Calculated properties

crystal  case  functional  remark  result
bare Ru(0001)  reaction Hf(NMe2)4 → C8H23HfN4* + H* (by C-H scission; Hf(NMe2)4 = tetrakis(dimethylamido)hafnium) at a full inhibitor layer of ethanol (bound by EtOH → C2H5O* + ½ H2; 5.7 per nm²), less one molecule per cell,, 1.57 nm² cell  r2SCAN+rVV10  not checked against measurements; the inhibitors move aside, over an unknown barrier  ΔE_r for forming the adsorbed products from the non-interacting reactants -0.73 eV
reaction Mo(acac)3* + O* → Mo(acac)2* + CH3C(O)2CHC(CH3)O* on Mo(110)  acac: acetylacetonate  optB88-vdW//rev-vdW-DF2  this method puts whole depositions too far uphill  reaction energy at infinite separation of the adsorbed species 0.42 eV